DFT results

At the SevenNet-l3i5+D3(BJ) (machine-learned potential) level, BaSrTi2O6 (Amm2, #38) (-2.4% (001) biaxial strain) shows a lowest zone-centre optic mode frequency (negative when imaginary) of 102.4 cm^-1.